| Formula | Method | C-H distance in the transition state (breaking bond) [Å] | Magnitude of the transition state's imaginary frequency (rigid slab) [cm-1] | Net Bader charge on the adsorbate in the transition state [e] | Zero-point correction to the forward barrier [eV] |
|---|---|---|---|---|---|
| the reaction CH3CC* → CH2CC* + H* on Ru(10-15) | rev-vdW-DF2 | 1.52 | 893 | -0.80 | -0.13 |